Computed values

## HfZr2GeO8 (Pmm2)
DFT-PBE results
remark: doubtful: it includes the strain energy of another functional's geometry
formation energy: -2.83 eV/atom

## SrAg4PbO4 (C2)
MACE-MPA-0 (machine-learned potential) results
lowest optical phonon at the zone centre (negative if imaginary): 34.07 cm⁻¹

## YGa₂N₃ (#164)
hybrid DFT (HSE06) results
calculated band gap: 2.26 eV

## TiMoN₂ (#25), ε_biax = +2% in the (100) plane
DFT-PBEsol results
longest distance from N to its first shell of neighbours: 2.173 Å
strain normal to the (100) plane: -0.648 %

## nickel bromide, 2D form
PBEsol+U results
lowest optical phonon at the zone centre (negative if imaginary): 102.3 cm⁻¹

## Sc₂GaAlN₄ (#44)
PBE0 results
calculated band gap: 2.59 eV

## Hf₅TaN₆ (#38), (001) biaxial strain, ε∥ = +1.6%, ε⊥ = 0
DFT-PBE results
mean distance to the nearest neighbour: 2.257 Å
shortest distance from Hf to its first shell of neighbours: 2.254 Å
longest distance from Hf to its first shell of neighbours: 2.320 Å

## indium oxychloride, 2D form
DFT-PBE results
calculated smallest direct gap: 2.760 eV

## TiAlAs (Fdd2), +1.2% biaxial strain in the (001) plane
DFT-PBE results
calculated band gap: 0.00 eV

## RuAs (Pnma), -3% uniaxial strain along [001], other dimensions held
SCAN results
density of states within about 0.2 eV of the Fermi level: 0.637 states/eV per atom

## ordered W₀.₇₅Mo₀.₂₅S₂ (#187)
DFT (LDA) results
remark: doubtful: it includes the strain energy of another functional's geometry
formation energy: -1.13 eV/atom

## GeSi5N8 (R-3m), +1.6% biaxial strain in the (0001) plane
DFT-PBE results
energy relative to the unstrained cell: 9.651 meV/atom
mean in-plane stress, positive in tension: 10.97 GPa

## Mg₃S₂Se (#164)
PET-MAD-S 1.6 (machine-learned potential) results
volume: 18.6 Å³/atom

## Hf4Al2CN (P-3m1), +1.5% biaxial strain in the (0001) plane, other dimensions held
DFT-PBEsol results
density of states within about 0.2 eV of the Fermi level: 0.359 states/eV per atom
energy relative to the unstrained cell: 7.648 meV/atom
mean in-plane stress, positive in tension: 5.019 GPa

## Al5P2As3 (R3m), -0.5% biaxial strain in the (0001) plane
DFT-PBE results
static dielectric constant: 11.0

## ordered Mg₀.₅Zn₀.₅O (#8), +3% uniaxial deformation along [010]
DFT-PBE results
volume: 12.4 Å³/atom

## wurtzite gallium phosphide, ε_biax = -0.8% in the (101̄0) plane
DFT-PBE results
hole mass (harmonic mean over directions): 0.253 m_e
energy relative to the unstrained cell: 1.588 meV/atom
mean in-plane stress, positive in tension: -1.417 GPa
measured: unstrained GaP (phase not stated): hole mass = 0.6 m_e (4 K)

## WMoS2Te2 (P-6m2)
rev-vdW-DF2 results
elastic constant C44: 20.82 GPa
Poisson's ratio (Hill average): 0.228

## K2RhF6 (P-3m1)
DFT (r2SCAN) results
lowest optical phonon at the zone centre (negative if imaginary): 57.60 cm⁻¹

## K₄HgP₂ (#166)
HSE06@PBE results
calculated smallest direct gap: 1.736 eV

## HfZr₂TiO₈ (#82), +3% [001] uniaxial strain, lateral dimensions fixed
DFT-PBE results
hole mass (harmonic mean over directions): 1.628 m_e

## SnGe₂SiO₈ (#5)
DFT-PBEsol results
transverse speed of sound in a polycrystal: 2.246 km/s
elastic Debye temperature: 292.8 K

## wurtzite indium antimonide (#186), -1.5% uniaxial deformation along [11̄00]
DFT (r2SCAN) results
energy relative to the unstrained cell: 1.514 meV/atom
uniaxial stress, positive in tension: -0.908 GPa

## RuCo₃ (#166), ε_biax = -1% in the (0001) plane
DFT-PBE results
density of states within about 0.2 eV of the Fermi level: 1.325 states/eV per atom
mean Fermi velocity: 3.081 10⁵ m/s
spin polarisation near the Fermi level: -34.30 %
largest spin moment on one atom: 1.676 μB